Computed values

When Rb2AuI (R-3m) is calculated with GAM, the modulus of rigidity (Hill average) is 5.01 GPa, the Young's modulus E in the Hill approximation is 12.89 GPa, the C11 is 16.40 GPa, the C12 is 5.75 GPa and the C13 is 8.11 GPa.
We ran Hartree-Fock on triclinic ordered Mg₀.₅Cd₀.₅SiSb₁.₅As₀.₅ (P1) and found that its modulus of rigidity (Hill average) is 35.26 GPa, its Young's modulus E in the Hill approximation is 87.42 GPa, its highest zone-center phonon frequency of the computed cell is 390.4 1/cm, its energy of mixing ΔE_mix (reference states: MgCdSi₂As₄ and MgCdSi₂Sb₄, both in space group I4̄) is 17.73 meV/atom, its Poisson's ratio (Voigt–Reuss–Hill average) is 0.240 and its longitudinal sound speed in the polycrystalline material is 4.830 km s⁻¹.
When In4Al3N6As (R3m) is calculated with PET-OMAD-S (machine-learned potential), the modulus of rigidity (Hill average) is 46.61 GPa, the Young's modulus E in the Hill approximation is 124.7 GPa, the C11 is 194.7 GPa, the C12 is 100.6 GPa, the C13 is 78.70 GPa and the C33 is 249.8 GPa.
When SiAsS (P-1) is calculated with rev-vdW-DF2, the modulus of rigidity (Hill average) is 14.86 GPa, the Young's modulus E in the Hill approximation is 37.07 GPa and the Poisson's ratio (Voigt–Reuss–Hill average) is 0.247.
We ran DFT (PBEsol) on trigonal Hg₃Cd₃S₅Se (P3m1) and found that its modulus of rigidity (Hill average) is 15.84 GPa, its Young's modulus E in the Hill approximation is 43.60 GPa, its C11 is 80.74 GPa, its C12 is 50.90 GPa, its C13 is 43.24 GPa and its C33 is 91.41 GPa.
We ran MACE-MPA-0+D3(BJ) (machine-learned potential) on rhombohedral YGaSe₃ (R3m) and found that its modulus of rigidity (Hill average) is 21.04 GPa, its Young's modulus E in the Hill approximation is 52.43 GPa, its C11 is 70.99 GPa, its C12 is 21.73 GPa, its C13 is 15.91 GPa and its C33 is 62.05 GPa.
When monoclinic InSnIBr₂ (C2/m) is calculated with PET-MAD-S 1.6 (machine-learned potential), the modulus of rigidity (Hill average) is 4.50 GPa, the Young's modulus E in the Hill approximation is 11.71 GPa, the highest zone-center phonon frequency of the computed cell is 160.5 1/cm, the energy of mixing ΔE_mix (reference states: InSnI₃ and InSnBr₃, both in space group C2/m) is 2.906 meV/atom, the Poisson's ratio (Voigt–Reuss–Hill average) is 0.300 and the longitudinal sound speed in the polycrystalline material is 1.892 km s⁻¹.
We ran DFT (PBEsol) on Ga7As3Sb4 (R3m) and found that its modulus of rigidity (Hill average) is 33.42 GPa, its Young's modulus E in the Hill approximation is 83.91 GPa, its C11 is 105.6 GPa, its C12 is 36.35 GPa, its C13 is 28.62 GPa and its C33 is 116.5 GPa.
We ran PET-MAD-S 1.6 (machine-learned potential) on trigonal B₃PAsSb (P3m1) and found that its modulus of rigidity (Hill average) is 110.8 GPa, its Young's modulus E in the Hill approximation is 260.5 GPa, its C11 is 291.9 GPa, its C12 is 65.10 GPa, its C13 is 39.65 GPa and its C33 is 331.5 GPa.
We ran PET-MAD-S 1.6 (machine-learned potential) on Zr3CuAl3Sn2 (P-62m) and found that its modulus of rigidity (Hill average) is 48.11 GPa, its Young's modulus E in the Hill approximation is 125.3 GPa, its C11 is 157.1 GPa, its C12 is 85.02 GPa, its C13 is 72.42 GPa and its C33 is 174.5 GPa.
When tetragonal YNb₂Al₄ (I4/mmm) is calculated with MACE-MPA-0 (machine-learned potential), the modulus of rigidity (Hill average) is 65.59 GPa, the Young's modulus E in the Hill approximation is 164.8 GPa, the C11 is 171.2 GPa, the C12 is 77.88 GPa, the C13 is 70.15 GPa and the C33 is 245.3 GPa.
When rhombohedral Al₅N₂P₃ (R3m) is calculated with PET-MAD-S 1.6 (machine-learned potential), the modulus of rigidity (Hill average) is 59.41 GPa, the Young's modulus E in the Hill approximation is 150.0 GPa, the C11 is 173.0 GPa, the C12 is 52.69 GPa, the C13 is 63.55 GPa and the C33 is 259.8 GPa.